DFT results

Nb6IrPt (space group Pm-3) | r²SCAN | mass density 11.44 g/cm3 | mean nearest-neighbor separation 2.642 Å | unit-cell parameter a 5.157 Å | average distance d_avg from Pt to the 12 nearest atoms 2.886 Å | average distance d_avg from Ir to the 12 nearest atoms 2.879 Å
orthorhombic Mo4TiNb (space group Cmm2, orthorhombic) | r²SCAN | mass density 9.053 g/cm3 | mean nearest-neighbor separation 2.714 Å | unit-cell parameter a 3.175 Å | cell parameter along the b axis 4.523 Å | c 13.40 Å | ⟨d_NN⟩ (Ti site, 8-fold coordination) 2.744 Å
BaMg (space group Fd-3m) | r²SCAN | mass density 3.676 g/cm3 | mean nearest-neighbor separation 3.620 Å | unit-cell parameter a 8.360 Å | ⟨d_NN⟩ (Mg site, 8-fold coordination) 3.620 Å
orthorhombic ordered Hg0.25Cd0.75S0.25Te0.75 (space group Amm2, orthorhombic) | r²SCAN | mass density 6.035 g/cm3 | mean nearest-neighbor separation 2.697 Å | unit-cell parameter a 4.536 Å | cell parameter along the b axis 9.073 Å | c 12.74 Å | ⟨d_NN⟩ (Cd site, 4-fold coordination) 2.775 Å
rhombohedral Ga5P4Bi (space group R3m, rhombohedral) | r²SCAN | mass density 5.073 g/cm3 | mean nearest-neighbor separation 2.390 Å | unit-cell parameter a 3.968 Å | c 49.08 Å | ⟨d_NN⟩ (Bi site, 4-fold coordination) 2.633 Å
triclinic ordered CdS0.25Te0.375Se0.375 (space group P1, triclinic) | HSE | mass density 5.428 g/cm3 | mean nearest-neighbor separation 2.629 Å | unit-cell parameter a 7.198 Å | cell parameter along the b axis 7.632 Å | c 8.815 Å | average distance d_avg from Se to the 4 nearest atoms 2.673 Å
rhombohedral Cd3Sn2SSe4 (space group R3m, rhombohedral) | GGA-PBEsol | mass density 6.568 g/cm3 | mean nearest-neighbor separation 2.825 Å | unit-cell parameter a 4.057 Å | c 49.08 Å | ⟨d_NN⟩ (Cd site, 6-fold coordination) 2.813 Å
V2CN (space group Amm2) | r²SCAN | mass density 5.595 g/cm3 | mean nearest-neighbor separation 1.942 Å | unit-cell parameter a 5.412 Å | cell parameter along the b axis 8.552 Å | c 4.920 Å | V-site bond distance averaged over the first neighbor shell 2.015 Å
tetragonal Pt2Mo5Ti (space group P-4m2, tetragonal) | r²SCAN | mass density 12.27 g/cm3 | mean nearest-neighbor separation 2.542 Å | unit-cell parameter a 4.988 Å | c 4.994 Å | ⟨d_NN⟩ (Ti site, 14-fold coordination) 2.901 Å
cubic Cu4PdCa (space group F-43m, cubic) | r²SCAN | mass density 7.697 g/cm3 | mean nearest-neighbor separation 2.613 Å | unit-cell parameter a 7.019 Å | ⟨d_NN⟩ (Cu site, 6-fold coordination) 2.481 Å
monoclinic SnPtSe4 (space group C2/m, monoclinic) | r²SCAN+D3(BJ) | mass density 7.223 g/cm3 | mean nearest-neighbor separation 2.551 Å | average distance d_avg from Sn to the 6 nearest atoms 2.691 Å
monoclinic AlSc2Y3N6 (space group C2/m, monoclinic) | HSE | mass density 5.167 g/cm3 | mean nearest-neighbor separation 2.227 Å | unit-cell parameter a 10.24 Å | cell parameter along the b axis 4.712 Å | c 6.547 Å | β angle of the conventional unit cell 108.0 degrees
Mg6Hf2ZrIn3 (space group C2/m) | r²SCAN | mass density 6.142 g/cm3 | mean nearest-neighbor separation 3.060 Å | unit-cell parameter a 10.90 Å | cell parameter along the b axis 6.126 Å | c 7.604 Å | β angle of the conventional unit cell 92.08 degrees
MgHfCu2 (space group P4/mmm) | r²SCAN | mass density 8.434 g/cm3 | mean nearest-neighbor separation 2.747 Å | unit-cell parameter a 3.184 Å | c 6.406 Å | ⟨d_NN⟩ (Hf site, 8-fold coordination) 2.731 Å
hexagonal ordered Hf0.5Zr0.5SeTe (space group P-6m2, hexagonal) | rVV10 | mass density 6.597 g/cm3 | mean nearest-neighbor separation 2.843 Å | unit-cell parameter a 3.837 Å | c 13.48 Å | ⟨d_NN⟩ (Zr site, 6-fold coordination) 2.774 Å
tetragonal Ta4ON (space group I-4m2, tetragonal) | r²SCAN | mass density 15.83 g/cm3 | mean nearest-neighbor separation 2.182 Å | unit-cell parameter a 4.418 Å | c 8.104 Å | ⟨d_NN⟩ (O site, 6-fold coordination) 2.212 Å
tetragonal BaSiClF5 (space group I4mm, tetragonal) | r²SCAN | mass density 2.860 g/cm3 | mean nearest-neighbor separation 1.869 Å | unit-cell parameter a 5.959 Å | c 9.677 Å | average distance between each F atom and its closest neighbour 1.679 Å
tetragonal Ga3Ni2Pt (space group P4/mmm, tetragonal) | r²SCAN | mass density 11.20 g/cm3 | mean nearest-neighbor separation 2.530 Å | unit-cell parameter a 2.925 Å | c 9.038 Å | Ga-site bond distance averaged over the first neighbor shell 2.696 Å
orthorhombic Pd3Ba2 (space group Immm, orthorhombic) | GGA-PBEsol | mass density 8.111 g/cm3 | mean nearest-neighbor separation 2.907 Å | unit-cell parameter a 4.728 Å | cell parameter along the b axis 5.550 Å | c 9.268 Å | ⟨d_NN⟩ (Ba site, 15-fold coordination) 3.478 Å
tetragonal AgTiSc (space group P4/nmm, tetragonal) | r²SCAN | mass density 5.794 g/cm3 | mean nearest-neighbor separation 2.890 Å | unit-cell parameter a 3.073 Å | c 12.18 Å | ⟨d_NN⟩ (Ag site, 13-fold coordination) 3.033 Å
tetragonal In3CuY (space group I4mm, tetragonal) | r²SCAN | mass density 7.298 g/cm3 | mean nearest-neighbor separation 2.701 Å | unit-cell parameter a 4.365 Å | c 11.87 Å | ⟨d_NN⟩ (Y site, 16-fold coordination) 3.505 Å
CaTiF6 (space group R-3) | r²SCAN | mass density 2.397 g/cm3 | mean nearest-neighbor separation 1.918 Å | unit-cell parameter a 5.826 Å | c 14.27 Å | ⟨d_NN⟩ (Ca site, 6-fold coordination) 2.251 Å
monoclinic MoNbTaP3 (space group Cm, monoclinic) | r²SCAN | mass density 8.317 g/cm3 | mean nearest-neighbor separation 2.490 Å | unit-cell parameter a 8.687 Å | cell parameter along the b axis 3.295 Å | c 6.591 Å | β angle of the conventional unit cell 101.6 degrees
LuPt (space group Cmcm) | r²SCAN | mass density 14.79 g/cm3 | mean nearest-neighbor separation 2.821 Å | unit-cell parameter a 3.681 Å | cell parameter along the b axis 10.35 Å | c 4.364 Å | ⟨d_NN⟩ (Lu site, 7-fold coordination) 2.916 Å